formula; space group; case; method; conduction band minimum below the vacuum level [eV]
(110) monoclinic Ni5O6 surface; #12; terminated by O over Ni, from the bulk band edges; r2SCAN; 5.40
Sr4Hf3SnO12; P-1; (001) surface, ending in 2 O over 2 Hf, from the bulk band edges; r2SCAN; 1.17